crystal; space group; system; method; result
InAl3N2As2; P3m1; P = 20 GPa; vdW-DF3-opt1; density of states within about 0.2 eV of the Fermi level 0.095 states/eV per atom
HfO2; Pa-3; cell parameters taken from RuO2; DFT-r2SCAN; lowest optical phonon at the zone centre (negative if imaginary) -240.1 cm⁻¹